Fe on Ga's site next to P on N's site in wurtzite GaN [P63mc] (charge -1, spin 2, about Cs symmetry, nucleus: Fe with 3 N at 1.99 to 2.07 Å and 1 P at 2.25 Å, part of the defect and with the most spin) was studied in PBEsol on HSE06 geometries, where its net spin on the atom (in its Voronoi cell) equals 3.250 electrons. an extra Rh atom in amorphous Ga2O3 (charge +1, Fermi level at mid-gap, mean over cells' lowest sites) was studied in HSE06 on r²SCAN geometries (remark: not checked against measurements; a learned potential made the glass), where its solution energy (against a free Rh atom) equals -4.15 eV. Within PBE0-D3(BJ)//ωB97X-D3(BJ), the homogeneous gas-phase protolytic reaction between TiFI3 and HI producing TiI4 and HF (remark: the same calculation in ωB97M-V missed its lab check on transition metals' reaction enthalpies) is found to have a reaction enthalpy at 298 K of 23.5 kJ/mol. AB-type thermal ALD of Ni2Si (A = Ni(PF3)4, B = Si2H6) on the Ni-terminated δ-Ni2Si(100) surface in the b < a < c cell setting (doses: 10 Pa for 2 s then 100 Pa for 10 s, with 5 s purges) was studied in a mean-field microkinetic model on optB88-vdW//rev-vdW-DF2 (worse than guessing on published processes) (remark: this model missed its lab check; growth from the precursor alone may be false; saturation is unsure, as dense layers rebuild the surface; unlimited, CVD-like growth from an endless supply of gas, off the film's composition; not yet steady), where its net Ni growth per cycle (100 °C) equals 1.4 atoms/nm², its net Si growth per cycle (100 °C) equals 2.9 atoms/nm², its net Ni growth per cycle (200 °C) equals 0.80 atoms/nm², its net Si growth per cycle (200 °C) equals 1.6 atoms/nm², its net Ni growth per cycle (300 °C) equals 0.72 atoms/nm² and its net Si growth per cycle (300 °C) equals 1.4 atoms/nm².